Cu$_3$AsSeS$_3$ (Cm, monoclinic) was studied in Meep, on r2SCAN, where its wire-grid polarizer extinction ratio at 365 nm equals 20.8 dB and its optical transmission through the wire-grid polarizer (WGP) at 365 nm equals 67 %.
Within r2SCAN, HfTi2Sb (Cmcm) is found to have a ρ$_{calc}$ of 8.38 g cm⁻³, an E$_{hull}$ (compound itself excluded from the hull) of -22 meV per atom, a cohesive energy of the solid of 5.04 eV/atom and a DOS at the Fermi level of 0.42 per eV per atom.
the lutetium gallium oxide LuGaO$_3$ (P6$_3$cm, hexagonal) was studied in r2SCAN+rVV10, for one domain at 0 K, where its unsigned longitudinal piezoelectric modulus d in the c direction equals 0.4 pC/N.
Within r2SCAN, the (11$\bar{2}$0) surface plane of Cs$_2$BaTe$_2$O$_6$ (R$\bar{3}$m, rhombohedral) is found to have an ionization potential (IP) of 5.4 eV.
Within r2SCAN, IrNdGeSi (Cmcm, orthorhombic) is found to have a ρ$_{calc}$ of 9.34 g cm⁻³, an E$_{hull}$ (compound itself excluded from the hull) of -6 meV per atom and a DOS at the Fermi level of 0.41 per eV per atom.
Within linear response in r2SCAN, Nd$_2$BC (C2/m, monoclinic) is found to have an electron-phonon interaction constant λ of 0.45.
zircon-type CrYO$_4$ was studied in r2SCAN+U, where its largest atomic magnetic moment equals 0.80 μB, its magnetization equals 0.15 T and its energy advantage of parallel spin alignment over the best alternative arrangement equals 5 meV per magnetic atom.
Within HSE06 with spin-orbit coupling where it matters, at 300 K, the bismuth scandium oxide BiScO$_4$ (P2/c, monoclinic) is found to have an n-type DOS effective mass m$_d$* at the HSE06 level of 0.44 m_0.